Simulation summary

* diamond (111) face with all other surface sites capped by H atoms, reaction H(g) + CH3* → CH2* + H2(g) (abstraction by a radical) at a surface C atom, H adsorbed on a neighbouring C atom, 0.88 nm² slab cell: HSE06-D3(BJ)//r2SCAN+rVV10 with a CCSD(T) cluster correction (remark: r2SCAN+rVV10 missed its lab check on barriers) surface reaction barrier from the adsorbed reactant, E$_{act}$ 0.56 eV, ΔE‡ measured from the infinitely separated reactants 0.53 eV, reverse activation energy from the adsorbed products 0.77 eV, energetic span of the reaction path, desorption included (largest rise from any state to a later one) 0.56 eV
* amorphous Al2O3 with 7.2 OH per nm², reaction O-H* + SiH3(nBu) → O-SiH2(nBu)* + H2 (SiH3(nBu) = butylsilane), 1.11 nm² cell: rev-vdW-DF2//r2SCAN+rVV10 (remark: r2SCAN+rVV10 missed its lab check on barriers; a higher saddle may lie on the way; includes a surface proton's move; one patch of a glass that a learned potential made; the slab has a lower form) E$_{TS}$ − E$_{IS}$, with the adsorbed state as initial state (IS) 0.88 eV
* bare Cu(111) slab, reaction SiMe2(NMe2)2 → SiMe2(NMe2)* + NMe2* (SiMe2(NMe2)2 = bis(dimethylamino)dimethylsilane), 0.88 nm² supercell: rev-vdW-DF2//r2SCAN+rVV10 (remark: r2SCAN+rVV10 missed its lab check on barriers; a lower path may exist; crowded by its periodic images) E$_{TS}$ − E$_{IS}$, with the adsorbed state as initial state (IS) 1.39 eV, transition-state level, with the zero of energy at the separated reactants 0.62 eV
* hydroxylated monoclinic HfO$_{2}$($\bar{1}$11) with 2.3 terminal and 2.3 bridging OH/nm², reaction O-H* + MoF6 → O-MoF5* + HF (first ligand exchange), 1.31 nm² surface cell: r2SCAN+rVV10 (remark: this method missed its lab check on barriers; other bonds change too) surface reaction barrier from the adsorbed reactant, E$_{act}$ 0.92 eV, ΔE‡ measured from the infinitely separated reactants -1.97 eV, reverse activation energy from the adsorbed products 0.54 eV
* α-cristobalite SiO$_{2}$(101) surface with a single-silanol density of 4.9 nm⁻², reaction O-WF5* + NH3 → O-WF4(NH2)* + HF (co-reactant's ligand exchange; following O-H* + WF6 → O-WF5* + HF; the grafted W is bonded to one O of the surface), 1.63 nm² surface cell: r2SCAN+rVV10 (remark: this method missed its lab check on barriers; a higher saddle may lie on the way; a lower path may exist) surface reaction barrier from the adsorbed reactant, E$_{act}$ 1.15 eV, ΔE‡ measured from the infinitely separated reactants 0.30 eV, reverse barrier height with respect to an intermediate 0.52 eV
* (0001)-oriented 4H-SiC whose topmost Si atoms each carry one chemisorbed H, reaction Si-H* + HfCl4 → Si-Cl* + HfHCl3, 0.98 nm² supercell: rev-vdW-DF2//r2SCAN+rVV10 (remark: r2SCAN+rVV10 missed its lab check on barriers; on the hexagonally stacked one of this polytype's two terraces) E$_{TS}$ − E$_{IS}$, with the adsorbed state as initial state (IS) 1.58 eV, transition-state level, with the zero of energy at the separated reactants 1.28 eV
* Ge(111) with a monolayer of H (one on each outermost Ge atom), etch step (*Ge)3GeH + HBr(g) → (*Ge)2GeHBr + *GeH (HBr breaking the Ge-Ge back bond), 1.25 nm² surface cell: HSE06-D3(BJ)//r2SCAN+rVV10 (remark: r2SCAN+rVV10 missed its lab check on barriers) E(TS) − E(adsorbed reactants) 1.67 eV, transition-state energy minus the sum of the isolated reactant energies 1.46 eV, reverse activation energy 1.29 eV, overall E$_{a}$ (max. rise from any state to a later state) 1.67 eV
* H-terminated Si(001)-(2×1) except at the reaction site, reaction SiH2Cl* + H* → SiH2* + HCl(g) (elimination from an adsorbed fragment; the group's Cl leaves with the other site's H, and its Si atom bonds to that site) at neighbouring atoms of two dimers in one row (Si-SiH2Cl and Si-H), 2.36 nm² surface cell: ωB97M-V//r2SCAN+rVV10 with a CCSD(T) cluster correction (remark: not checked against measurements) activation energy relative to the initial point of the path 3.24 eV, reverse activation energy from the adsorbed products 1.25 eV, energetic span of the reaction path, desorption included (largest rise from any state to a later one) 3.24 eV
* bare C54-phase TiSi$_{2}$(001), reaction Ru(chd)(CO)3 → Ru(CO)3* + chd* (with further changes of bonds; Ru(chd)(CO)3 = tricarbonyl(1,3-cyclohexadiene)ruthenium), 1.57 nm² supercell: RPBE//r2SCAN+rVV10 (remark: r2SCAN+rVV10 missed its lab check on barriers; a lower path may exist; includes a rearrangement of the surface; other bonds change too; the adsorbed molecule has a nearly broken bond; the slab has a lower form) E$_{TS}$ − E$_{IS}$, with the adsorbed state as initial state (IS) 0.55 eV
* uncovered Co(0001) surface, reaction MoCl4* → MoCl3* + Cl* (further dissociation; following MoCl5 → MoCl4* + Cl*; the grafted Mo is bonded to seven Co of the surface), 0.84 nm² surface cell: rev-vdW-DF2//r2SCAN+rVV10 (remark: not checked against measurements; its electronic state is in doubt) E$_{a}$ 0.22 eV, reverse activation energy -0.03 eV, energetic span of the reaction path (largest rise from any state to a later one) 0.25 eV
* hydrogen-terminated (100) surface of Si$_{0.5}$Ge$_{0.5}$ (2×1 reconstruction, one H per dimer atom), reaction Si-H* + BCl3 → Si-BCl2* + HCl (ligand exchange on a hydrogen-ended surface), 1.22 nm² surface cell: rev-vdW-DF2//r2SCAN+rVV10 (remark: not checked against measurements; one random arrangement of the alloy) surface reaction barrier from the adsorbed reactant, E$_{act}$ 1.37 eV, ΔE‡ measured from the infinitely separated reactants 1.11 eV, reverse activation energy from the adsorbed products 0.75 eV, energetic span of the reaction path, desorption included (largest rise from any state to a later one) 1.37 eV
* α-AlF$_{3}$(01$\bar{1}$2) at the pentacoordinated surface site, ligand transfer F* + SnCl4 → Cl* + SnFCl3, which hands Cl to a top Al atom (originally bonded to 5 F), 1.92 nm² surface cell: HSE06-D3(BJ)//r2SCAN+rVV10 (remark: r2SCAN+rVV10 missed its lab check on barriers; no saddle was found; the ligand ends on another atom) forward activation barrier starting from the adsorbed reactant 1.98 eV
* otherwise clean Si(001)-2×1, with one P atom in the nearest like top site that isn't bonded to the site, reaction SiH2* → SiH* + H* (decomposition of an adsorbed fragment; the group's H moves to a surface Si atom that is bonded to its site) bridging neighbouring atoms of two dimers in one row (Si and Si), 2.36 nm² cell: HSE06-D3(BJ)//r2SCAN+rVV10 (remark: r2SCAN+rVV10 missed its lab check on barriers) E$_{a}$ 1.14 eV
* pristine TiN(100), reaction Ru(tmm)(CO)3 → Ru(tmm)(CO)2* + CO* (Ru(tmm)(CO)3 = tricarbonyl(trimethylenemethane)ruthenium) at a full inhibitor layer of butanal (bound by butanal → C4H7O* + ½ H2; 5.6 per nm²), 1.78 nm² supercell: optB88-vdW//r2SCAN+rVV10 (remark: not checked against measurements; a higher saddle may lie on the way; from a constrained structure, not a true saddle; its electronic state is in doubt; the inhibitors move aside, over an unknown barrier) E$_{TS}$ − E$_{IS}$, with the adsorbed state as initial state (IS) 2.45 eV
* amorphous MoO$_{3}$ slab with a surface OH density of 4.1 per nm², modeling the native oxide on molybdenum, reaction AcOH → OAc* + H* (by O-H scission; AcOH = acetic acid), 1.46 nm² supercell: ωB97M-V//r2SCAN+rVV10 (remark: r2SCAN+rVV10 missed its lab check on barriers; a lower path may exist; one patch of a glass that a learned potential made) E$_{TS}$ − E$_{IS}$, with the adsorbed state as initial state (IS) 0.63 eV, transition-state level, with the zero of energy at the separated reactants -0.37 eV
* SrTiO$_{3}$ (amorphous), reaction Ti-O + H2O → Ti-OH + H-O of one molecule with one Ti-O bond, at one 1.76 Å bond chosen for a low-energy saddle point, where the Ti under attack has 5 O neighbours and the leaving O has 1 Ti and 2 Sr, its other bonds lying at 96° and 141° to this one: PBE0-D3(BJ) on r2SCAN+rVV10 geometries (remark: barely checked against measurements; a learned potential made the glass; other bonds change too; probably about 0.2 eV too low, to judge by coupled cluster on molecules; the search is unsure in glasses with a metal; includes the molecule's move from another atom, where it may react more easily; the attacked bond doesn't fully break) activation energy relative to the molecule's lowest-energy state next to the bond 0.15 eV
* Cu$_{2}$O(100) with 5.6×10¹⁴ cm⁻² bridging OH (copper native oxide model), reaction AcOH → OAc* + H* (by O-H scission; AcOH = acetic acid), 1.43 nm² supercell: HSE06-D3(BJ)//r2SCAN+rVV10 (remark: r2SCAN+rVV10 missed its lab check on barriers) E$_{TS}$ − E$_{IS}$, with the adsorbed state as initial state (IS) 0.49 eV, transition-state level, with the zero of energy at the separated reactants -0.40 eV
* clean GaAs(001)-β2(2×4), reaction H2S(g) → SH* + H* (dissociative adsorption; SH goes to the Ga atom and H to the As atom) at a threefold atom at the trench's edge and the dimer atom that it bears (bare Ga and bare As), 2.55 nm² surface cell: ωB97M-V//r2SCAN+rVV10 (remark: r2SCAN+rVV10 missed its lab check on barriers) surface reaction barrier from the adsorbed reactant, E$_{act}$ 0.97 eV, ΔE‡ measured from the infinitely separated reactants 0.24 eV, reverse activation energy 1.37 eV
* bare Ru(0001) slab, reaction SiMe2(tBu)(NMe2) → C8H20NSi* + H* (by C-H scission; SiMe2(tBu)(NMe2) = (tert-butyl)(dimethylamino)dimethylsilane), 1.01 nm² supercell: optB88-vdW//r2SCAN+rVV10 (remark: r2SCAN+rVV10 missed its lab check on barriers) E$_{TS}$ − E$_{IS}$, with the adsorbed state as initial state (IS) 0.47 eV, transition-state level, with the zero of energy at the separated reactants -0.57 eV
* clean Si(001)-2×1, with its top layer of Ge, reaction Sb (adatom) + Ge (top layer) → Sb (top layer) + Ge (adatom) (an adatom's exchange into the top layer), 2.36 nm² cell: RPBE//r2SCAN+rVV10 (remark: not checked against measurements) E$_{a}$ 0.75 eV, reverse activation energy 0.86 eV
* amorphous Si$_{3}$N$_{4}$ surface with 4.3 NH$_{2}$ nm⁻² and 4.3 NH nm⁻², reaction Mo(C6H6)2 → Mo(C6H6)* + C6H6 at a full inhibitor layer of acetic acid (bound by AcOH + NH2* → C2H3O2* + NH3; 4.3 per nm²), 1.16 nm² supercell: optB88-vdW//r2SCAN+rVV10 (remark: not checked against measurements; from a constrained structure, not a true saddle; its edge-sharing tetrahedra may be unusually reactive; one patch of a glass that a learned potential made; the slab has a lower form; the true top may be higher) E$_{TS}$ − E$_{IS}$, with the adsorbed state as initial state (IS) 1.31 eV
* hydroxylated monoclinic ZrO$_{2}$($\bar{1}$11) with 4.5 bridging OH/nm², reaction OH* + CF3COOH → O2CCF3* + H2O (surface group's replacement), 1.33 nm² surface cell: rev-vdW-DF2//r2SCAN+rVV10 (remark: not checked against measurements; a barrierless path may exist; a higher saddle may lie on the way; a lower path may exist; the product isn't quite the equation's; the saddle covers only a later part of the step) activation energy relative to the initial point of the path 0.08 eV, ΔE‡ measured from the infinitely separated reactants -1.47 eV, reverse activation energy from the adsorbed products 0.25 eV, energetic span of the reaction path, desorption included (largest rise from any state to a later one) 0.87 eV
* a-TiO$_{2}$ with chemisorbed Ru(CO)$_{3}$(tmm·H) (OH: 4.1 nm⁻², bound through O, formed from Ru(tmm)(CO)$_{3}$ + O-H*), reaction Ru(CO)3(tmm·H)* + H2 → Ru(CO)2(tmm·H)(H2)* + CO, 1.46 nm² supercell: rev-vdW-DF2//r2SCAN+rVV10 (remark: not checked against measurements; a lower path may exist; one patch of a glass that a learned potential made) E$_{TS}$ − E$_{IS}$, with the adsorbed state as initial state (IS) 1.56 eV, transition-state level, with the zero of energy at the separated reactants 1.52 eV
* β-Ga$_{2}$O$_{3}$(010) slab with a fluorinated surface holding 11.6 F per nm², ligand transfer F* + SiCl4 → Cl* + SiFCl3, which hands Cl to a top Ga atom (originally bonded to 3 F and 2 O), 1.37 nm² surface cell: RPBE//r2SCAN+rVV10 (remark: r2SCAN+rVV10 missed its lab check on barriers; the surface is metastable, as it has a lower form) forward activation barrier starting from the adsorbed reactant 0.40 eV, relative energy of the transition state, with the separated reactants as zero 1.08 eV, reverse activation energy from the adsorbed products 0.57 eV
* bare (111) facet of bixbyite-structured In$_{2}$O$_{3}$, ligand transfer O* + NbF5 → O-NbF4* + F*, which hands F to a top In atom (originally bonded to 5 O), 1.78 nm² surface cell: ωB97M-V//r2SCAN+rVV10 (remark: not checked against measurements; a higher saddle may lie on the way) forward activation barrier starting from the adsorbed reactant 1.05 eV, relative energy of the transition state, with the separated reactants as zero -1.56 eV, reverse activation energy 0.66 eV
* uncovered Mo(110) surface, reaction MoF6 → MoF5* + F* (dissociative adsorption), 1.12 nm² surface cell: RPBE//r2SCAN+rVV10 (remark: r2SCAN+rVV10 missed its lab check on barriers; a barrierless path may exist; a higher saddle may lie on the way; a lower path may exist; a structure isn't fully relaxed; other bonds change too; the path was followed in a higher electronic state; the saddle covers only a later part of the step) activation energy relative to the initial point of the path 2.24 eV, ΔE‡ measured from the infinitely separated reactants -1.46 eV, reverse activation energy 1.85 eV
* Ag(111) bearing 3.5 terrace Cl per nm², etch step *AgCl + *Cl → AgCl2(g) (the Ag is an adatom, and takes Cl from the terrace), 1.15 nm² surface cell: RPBE//r2SCAN+rVV10 (remark: not checked against measurements) E$_{a}$ -0.01 eV
* otherwise clean Ge(001)-2×1, reaction Cl* + H* → HCl(g) (recombinative desorption) at the two atoms of one dimer (Ge-Cl and Sn-H), 2.56 nm² cell: rev-vdW-DF2//r2SCAN+rVV10 (remark: r2SCAN+rVV10 missed its lab check on barriers) E$_{a}$ 1.23 eV, reverse activation energy from the adsorbed products 0.24 eV, energetic span of the reaction path, desorption included (largest rise from any state to a later one) 1.23 eV